Crystal  Symmetry  System  Functional  Remark  Result
tetragonal ordered La3In0.75Ga0.25  P4/mmm  Hf_{La} defect (site 3 of 5), 1 in 24  r2SCAN meta-GGA  -  energy of substitution 0.96 eV
monoclinic Sr2Ag2ZrS5  C2/m  (010) surface plane, 7.7 Å film  TPSS  -  valence band maximum below the vacuum level 5.41 eV
orthorhombic CoNi2Cu3Al6  Cmmm  -  DFT (PBEsol)  -  density of states N(E) averaged over approximately EF ± 0.4 eV 0.328 states/eV per atom; spin polarization near the Fermi level -1.21 %; highest spin magnetic moment among all atomic sites 0.115 μB
monoclinic Ti2Pt3Zn  C2/m  -  HSE12  -  computed band gap Eg 0.00 eV
Ca2CoTeO6  P21/c  In substituting for Ca, 1 in 8  HISS  doubtful: the moment doesn't fit the electron count, so bands are partly filled on this k-mesh  computed largest Eg near the Fermi energy 3.878 eV; computed energy gap between occupied and unoccupied states 0.000 eV; total spin moment per cell 11.25 μB; highest spin magnetic moment among all atomic sites 2.707 μB
cubic PdNiIn2  Fm-3m  neutral Ni_{Pd} defect, 32-atom cell, from the pure elements  MACE-MPA-0 (machine-learned potential)  -  formation enthalpy 0.77 eV
Pt4In  Imma  (001) surface, 20.8 Å film  rev-vdW-DF2  -  density of states N(E) averaged over approximately EF ± 0.2 eV 0.776 states/eV per atom
tetragonal Sc2NiIn  P4/mmm  (110) surface plane, 4.5 Å film  HSE06 hybrid DFT  -  vacuum work function 3.48 eV
Zn2InAl2  I4/mmm  (100) surface, 4.0 Å film  r2SCAN meta-GGA  -  average nearest-neighbor distance ⟨dNN⟩ 2.581 Å; z_max − z_min of the slab's atomic positions 2.344 Å; minimum distance between any two atoms 2.478 Å
orthorhombic Ru2Rh2Co  Immm  -  mBEEF  -  density of states N(E) averaged over approximately EF ± 0.4 eV 0.991 states/eV per atom; spin polarization near the Fermi level -3.70 %; highest spin magnetic moment among all atomic sites 1.631 μB
monoclinic TaSiC2  Cm  Ga_{Si} defect (site 1 of 2), 1 in 12  r2SCAN meta-GGA  -  energy of substitution 0.49 eV
trigonal PNO  P3_2  -  M06-HF  -  computed largest Eg near the Fermi energy 12.92 eV; computed energy gap between occupied and unoccupied states 12.92 eV
monoclinic CdZnGe2O6  C2/c  (001) surface plane, 5.3 Å film  r2SCAN meta-GGA  -  valence band maximum below the vacuum level 7.21 eV
Mg4Pt2Ag  R-3m  -  PET-MAD-S 1.6 (machine-learned potential)  -  lowest zone-center optical phonon frequency (negative if imaginary) 64.44 cm^-1
orthorhombic GeSSe  Pmm2  two-dimensional (2D) nanosheet, 2 layers  DFT-LDA  -  cleaving energy 0.23 J/m2
TaWMoSe6  Cm  sheet, 1 layer  r2SCAN meta-GGA  doubtful: it includes the strain energy of another functional's geometry  enthalpy of formation -0.73 eV per atom